First-principles data

Q: What does harmonic transition-state theory on RPBE//rev-vdW-DF2 give for the surface reaction SiClF* → SiF* + Cl* on the Si-terminated IrSi(011) surface (axes b < a < c)?
A: The log10 of the forward rate constant in s⁻¹ (200 °C) is 8.7, the log10 of the forward rate constant in s⁻¹ (300 °C) is 9.4, the log10 of the forward rate constant in s⁻¹ (400 °C) is 9.9 and the log10 of the backward rate constant in s⁻¹ (300 °C, per site at unit coverages) is 8.2.

Task: estimate the harmonic transition-state theory on r²SCAN+rVV10//rev-vdW-DF2 result for the surface reaction CH2C(O)CHC(O)O_ads → CH2C(CH)O_ads + CO2_ads over Cu(111) (remark: the same calculation in rev-vdW-DF2 missed its lab check on barriers).
Answer: log10 of the forward rate constant in s⁻¹ (200 °C) 1.3, log10 of the forward rate constant in s⁻¹ (300 °C) 3.6, log10 of the forward rate constant in s⁻¹ (400 °C) 5.3 and log10 of the backward rate constant in s⁻¹ (300 °C, per site at unit coverages) 8.9

Q: What does harmonic transition-state theory on RPBE//rev-vdW-DF2 give for the dissociation of adsorbed CCHC to adsorbed CHC and C on the Rh(111) surface with atomic oxygen preadsorbed at a coverage of 13.9 nm⁻² (1.01 nm² cell) (remark: the surface itself rearranges; the layer rearranges into a higher form than its reference, and a lower one may exist; an adsorbed state may be short-lived; the saddle has no imaginary mode on a rigid slab; the barrier may be too low, as DFT didn't follow the whole path)?
A: The log10 of the forward rate constant in s⁻¹ (200 °C) is -6.5, the log10 of the forward rate constant in s⁻¹ (300 °C) is -2.9 and the log10 of the forward rate constant in s⁻¹ (400 °C) is -0.4.

Task: estimate the harmonic transition-state theory on RPBE//rev-vdW-DF2 result for CH3C(C)O(a) → CH2C(C)O(a) + H(a) on the Mo(321) facet.
Answer: log10 of the forward rate constant in s⁻¹ (200 °C) 6.5, log10 of the forward rate constant in s⁻¹ (300 °C) 7.6, log10 of the forward rate constant in s⁻¹ (400 °C) 8.4 and log10 of the backward rate constant in s⁻¹ (300 °C, per site at unit coverages) 7.4

Q: What does harmonic transition-state theory on RPBE//rev-vdW-DF2 give for the reaction Al(CH3CH(CH2)CH3)3* → Al(CH3CH(CH2)CH3)2* + CH3CH(CH2)CH3* on Al/Ni-terminated NiAl(110) precovered with 1.8 (Cp) per nm² (1.64 nm² cell) (remark: an adsorbed state may be short-lived; the saddle has no imaginary mode on a rigid slab; getting through the layer probably has a higher barrier; may be too fast, as any rise to the separated fragments isn't counted; the reactant is unbound in this method, so this means little)?
A: The log10 of the forward rate constant in s⁻¹ (200 °C) is 5.4, the log10 of the forward rate constant in s⁻¹ (300 °C) is 6.4 and the log10 of the forward rate constant in s⁻¹ (400 °C) is 7.1.

Task: estimate the harmonic transition-state theory on optB88-vdW//rev-vdW-DF2 result for the reaction AlH3* → AlH2* + H* on W(110) (remark: the same calculation in rev-vdW-DF2 missed its lab check on barriers).
Answer: log10 of the forward rate constant in s⁻¹ (200 °C) 12.6, log10 of the forward rate constant in s⁻¹ (300 °C) 12.6, log10 of the forward rate constant in s⁻¹ (400 °C) 12.7, log10 of the backward rate constant in s⁻¹ (300 °C, per site at unit coverages) 11.4 and log10 of the reaction probability per collision from the gas (300 °C) 0.0

Task: estimate the harmonic transition-state theory on r²SCAN+rVV10//rev-vdW-DF2 result for the reaction SiBr2Cl* → SiBr2* + Cl* on Si-terminated TaSi2(10-12) (remark: the same calculation in rev-vdW-DF2 missed its lab check on barriers).
Answer: log10 of the forward rate constant in s⁻¹ (200 °C) 11.4, log10 of the forward rate constant in s⁻¹ (300 °C) 11.6, log10 of the forward rate constant in s⁻¹ (400 °C) 11.7 and log10 of the backward rate constant in s⁻¹ (300 °C, per site at unit coverages) 9.4

Task: estimate the harmonic transition-state theory on rev-vdW-DF2 result for the CH3NC(CH3)N* → CH3CNCH3* + N* step on ruthenium/silicon-terminated CsCl-type RuSi(110) (remark: this method missed its lab check on barriers).
Answer: log10 of the forward rate constant in s⁻¹ (200 °C) 6.7, log10 of the forward rate constant in s⁻¹ (300 °C) 7.6, log10 of the forward rate constant in s⁻¹ (400 °C) 8.3 and log10 of the backward rate constant in s⁻¹ (300 °C, per site at unit coverages) 8.7

Q: What does harmonic transition-state theory on RPBE//rev-vdW-DF2 give for CH3CH2CH2CH2(a) → CH3CH2CHCH2(a) + H(a) on the Ru(10-15) facet?
A: The log10 of the forward rate constant in s⁻¹ (200 °C) is 12.8, the log10 of the forward rate constant in s⁻¹ (300 °C) is 12.9, the log10 of the forward rate constant in s⁻¹ (400 °C) is 13.0 and the log10 of the backward rate constant in s⁻¹ (300 °C, per site at unit coverages) is 7.9.

Task: estimate the harmonic transition-state theory on r²SCAN+rVV10//rev-vdW-DF2 result for the reaction Cu(dmap)2* → Cu(CH3N(CH3)CH2CH(CH2)O)(dmap)* + H* on Al-terminated θ-CuAl2(001) precovered with 15.9 Al per nm² (1.83 nm² cell, dmap: 1-dimethylamino-2-propoxide) (remark: the same calculation in rev-vdW-DF2 missed its lab check on clean surfaces' barriers; an adsorbed state may be short-lived; the surface itself rearranges; only an estimate, as no saddle converged; may be too fast, as any rise to the separated fragments isn't counted).
Answer: log10 of the forward rate constant in s⁻¹ (200 °C) -9.3, log10 of the forward rate constant in s⁻¹ (300 °C) -5.8 and log10 of the forward rate constant in s⁻¹ (400 °C) -3.2

Task: estimate the harmonic transition-state theory on optB88-vdW//rev-vdW-DF2 result for the elementary step *HCO → *CO + *H on the Si/Ti-terminated (131) facet of TiSi2 (C54 structure, a < b < c) (remark: the same calculation in rev-vdW-DF2 missed its lab check on barriers).
Answer: log10 of the forward rate constant in s⁻¹ (200 °C) 7.1, log10 of the forward rate constant in s⁻¹ (300 °C) 8.2, log10 of the forward rate constant in s⁻¹ (400 °C) 9.0 and log10 of the backward rate constant in s⁻¹ (300 °C, per site at unit coverages) 9.3

Q: What does harmonic transition-state theory on RPBE//rev-vdW-DF2 give for the elementary step cyclo[CH2CH2CH2CH2CH]* → cyclo[CH2CH2CH2CHCH]* + H* on the Ir(211) surface?
A: The log10 of the forward rate constant in s⁻¹ (200 °C) is 13.0, the log10 of the forward rate constant in s⁻¹ (300 °C) is 13.0, the log10 of the forward rate constant in s⁻¹ (400 °C) is 13.0 and the log10 of the backward rate constant in s⁻¹ (300 °C, per site at unit coverages) is 4.9.

Task: estimate the harmonic transition-state theory on r²SCAN+rVV10//rev-vdW-DF2 result for the dissociation of adsorbed SiH2Cl2 into adsorbed SiHCl2 and H on the Si/Ti-terminated Ti5Si3(0001) surface (remark: the same calculation in rev-vdW-DF2 missed its lab check on barriers; run without spin, with rev-vdW-DF2's change with spin added; the program warned about an electronic state; the saddle has no imaginary mode on a rigid slab; it probably has a faster way to split).
Answer: log10 of the forward rate constant in s⁻¹ (200 °C) 8.5, log10 of the forward rate constant in s⁻¹ (300 °C) 9.3, log10 of the forward rate constant in s⁻¹ (400 °C) 9.8 and log10 of the backward rate constant in s⁻¹ (300 °C, per site at unit coverages) -1.9

Q: What does harmonic transition-state theory on r²SCAN+rVV10//rev-vdW-DF2 give for the reaction MoO2Br2* + H* → MoO2Br* + HBr* on Si-terminated hexagonal MoSi2(10-11) (remark: the same calculation in rev-vdW-DF2 missed its lab check on barriers)?
A: The log10 of the forward rate constant in s⁻¹ (200 °C, per site at unit coverages) is -4.2, the log10 of the forward rate constant in s⁻¹ (300 °C, per site at unit coverages) is -1.1, the log10 of the forward rate constant in s⁻¹ (400 °C, per site at unit coverages) is 1.1 and the log10 of the backward rate constant in s⁻¹ (300 °C, per site at unit coverages) is 8.9.

Task: estimate the harmonic transition-state theory on RPBE//rev-vdW-DF2 result for the decomposition CH2NH2* → CH2NH* + H* over MnP-structured RhSi (011), Si termination, axes b < a < c.
Answer: log10 of the forward rate constant in s⁻¹ (200 °C) 4.7, log10 of the forward rate constant in s⁻¹ (300 °C) 6.1, log10 of the forward rate constant in s⁻¹ (400 °C) 7.1 and log10 of the backward rate constant in s⁻¹ (300 °C, per site at unit coverages) 7.2

Task: estimate the harmonic transition-state theory on optB88-vdW//rev-vdW-DF2 result for the elementary step cyclo[CH(SiCl)CHCHCHCH]_ads → cyclo[CH(Si)CHCHCHCH]_ads + Cl_ads at the Si-terminated NbSi2(10-12) surface (remark: the same calculation in rev-vdW-DF2 missed its lab check on barriers; the barrier may be too low, as DFT didn't follow the whole path).
Answer: log10 of the forward rate constant in s⁻¹ (200 °C) 7.0, log10 of the forward rate constant in s⁻¹ (300 °C) 7.9, log10 of the forward rate constant in s⁻¹ (400 °C) 8.5 and log10 of the backward rate constant in s⁻¹ (300 °C, per site at unit coverages) 3.0

Task: estimate the harmonic transition-state theory on r²SCAN+rVV10//rev-vdW-DF2 result for the reaction Ni(CH2CCH2)(Cp)* → Ni(Cp)* + CH2CCH2* on Ni-terminated δ-Ni2Si(100) (axes b < a < c) (remark: the same calculation in rev-vdW-DF2 missed its lab check on barriers).
Answer: log10 of the forward rate constant in s⁻¹ (200 °C) 9.7, log10 of the forward rate constant in s⁻¹ (300 °C) 10.3, log10 of the forward rate constant in s⁻¹ (400 °C) 10.7 and log10 of the backward rate constant in s⁻¹ (300 °C, per site at unit coverages) 9.4

Q: What does harmonic transition-state theory on RPBE//rev-vdW-DF2 give for the surface reaction CHCHO_ads → HCO_ads + CH_ads over Ni(111)?
A: The log10 of the forward rate constant in s⁻¹ (200 °C) is 4.0, the log10 of the forward rate constant in s⁻¹ (300 °C) is 5.5, the log10 of the forward rate constant in s⁻¹ (400 °C) is 6.5 and the log10 of the backward rate constant in s⁻¹ (300 °C, per site at unit coverages) is 6.6.

Q: What does harmonic transition-state theory on optB88-vdW//rev-vdW-DF2 give for bond scission in adsorbed CCCC to give 2 C2* on the Co/Si-terminated surface of CoSi(100) (remark: the same calculation in rev-vdW-DF2 missed its lab check on barriers)?
A: The log10 of the forward rate constant in s⁻¹ (200 °C) is 0.4, the log10 of the forward rate constant in s⁻¹ (300 °C) is 2.5, the log10 of the forward rate constant in s⁻¹ (400 °C) is 3.9 and the log10 of the backward rate constant in s⁻¹ (300 °C, per site at unit coverages) is 3.0.

Task: estimate the harmonic transition-state theory on optB88-vdW//rev-vdW-DF2 result for Al(CH3CH(CH2)CH3)2(Me-amd)* → Al(CH3CH(CH2)CH3)2* + Me-amd* on the Al/Co-terminated CoAl(110) surface (Me-amd: N,N'-dimethylacetamidinate) (remark: the same calculation in rev-vdW-DF2 missed its lab check on barriers; the program warned about an electronic state).
Answer: log10 of the forward rate constant in s⁻¹ (200 °C) 11.3, log10 of the forward rate constant in s⁻¹ (300 °C) 11.6 and log10 of the forward rate constant in s⁻¹ (400 °C) 11.8

Q: What does harmonic transition-state theory on RPBE//rev-vdW-DF2 give for the dissociation of adsorbed HCO into adsorbed CH and O on the Ni/Si-terminated NiSi(111) surface?
A: The log10 of the forward rate constant in s⁻¹ (200 °C) is 5.5, the log10 of the forward rate constant in s⁻¹ (300 °C) is 6.8, the log10 of the forward rate constant in s⁻¹ (400 °C) is 7.8 and the log10 of the backward rate constant in s⁻¹ (300 °C, per site at unit coverages) is -1.3.

Task: estimate the harmonic transition-state theory on rev-vdW-DF2 result for the reaction Ta(CH3O)3(NH)* → Ta(CH3OH)(CH3O)2N* on N-terminated ε-TaN(10-11) (remark: this method missed its lab check on barriers).
Answer: log10 of the forward rate constant in s⁻¹ (200 °C) 1.7, log10 of the forward rate constant in s⁻¹ (300 °C) 3.8, log10 of the forward rate constant in s⁻¹ (400 °C) 5.3 and log10 of the backward rate constant in s⁻¹ (300 °C) 10.0

Task: estimate the harmonic transition-state theory on r²SCAN+rVV10//rev-vdW-DF2 result for TiHF3* + H* → TiF3* + H2* over the Al-terminated γ-TiAl (110) surface (remark: the same calculation in rev-vdW-DF2 missed its lab check on barriers; the saddle is only one stage's, and another may be higher; DFT didn't follow the whole path; the slab's lower magnetic state isn't used).
Answer: log10 of the forward rate constant in s⁻¹ (200 °C, per site at unit coverages) -1.1, log10 of the forward rate constant in s⁻¹ (300 °C, per site at unit coverages) 1.5 and log10 of the forward rate constant in s⁻¹ (400 °C, per site at unit coverages) 3.3